Computed values

r2SCAN+rVV10 run on a shorted capacitor of polar (Pca21) Hf0.5Zr0.5O2 (001) between W(110) electrodes, 8 cation planes thick, ordered alloy, bcc W strained to fit the film, abrupt single-domain model, polarization counted from cubic fluorite, with Nb in place of the metal of the electrode's first plane at its top interface, polarized away from the top interface (remark: not checked against measurements) finished: change in the top-interface n-type Schottky barrier height relative to the unmodified interface = -0.40 eV